Computed values

1. chalcopyrite copper aluminium diselenide, +1.5% (001) biaxial strain: PBE energy difference ΔE with respect to the unstrained lattice 2.112 meV per atom, mean in-plane normal stress in the tension-positive convention 1.091 GPa
2. TiSiC2 [P3m1, no. 156]: PBE average volume per atom 11.8 A^3/atom
3. PtIrSi2 [P21/m, no. 11], -1.2% (001) biaxial strain: r2SCAN density of states within about 0.2 eV of the Fermi energy 0.122 states/eV per atom
4. ZnTl3Cl5 [I4/mcm, no. 140]: LDA (remark: doubtful) directional harmonic mean hole mass ⟨1/mh*⟩⁻¹ 1.247 m0
5. Fe3Al [Fm-3m], at 2.5 GPa: r2SCAN (remark: doubtful: the average over energy may be far from the value at the Fermi level itself, and can even change the other way) density of states within about 0.2 eV of the Fermi energy 0.947 states/eV per atom, degree of spin polarisation around EF -63.82 %
6. NiAgSrAs2 [I-4m2, no. 119], (001) biaxial strain, ε∥ = +2%, ε⊥ = 0: MACE-MPA-0 (machine-learned potential) (remark: without LO-TO splitting) highest-frequency Γ mode without LO–TO splitting 172 cm-1
7. ordered Ge0.5Si2.5N4 [I-4, no. 82], under an applied pressure of 4 GPa: PBEsol min. optical phonon freq. at Γ (imag. as negative) 217.6 cm-1, average ε∞ 4.854, long-wavelength refractive index n∞ averaged over polarisation directions 2.203, birefringence Δn (ne − no) 0.000
8. Fe4Zr4Si5P2 [I4/mmm, no. 139]: PBE average volume per atom 14.1 A^3/atom
9. CdAl2HfO6 [P-3m1], +3% biaxial strain in the (0001) plane, other dimensions held: PBE static εr 18.5
10. PbSiO4 [Cmmm, no. 65]: LDA density ρ 7.828 g/cm³, mean nearest-neighbor separation 1.844 Å, lattice constant a 6.414 Å, b-axis lattice constant 6.565 Å, unit-cell edge length c 3.015 Å, average of the 6 shortest interatomic distances from the Si site 1.830 Å
11. GaNbO4 [P-4m2]: B3LYP calculated Eg 3.95 eV
12. barium cadmium tantalate [P-3m1, no. 164], -0.75% (0001) biaxial strain: PBE average volume per atom 14.9 A^3/atom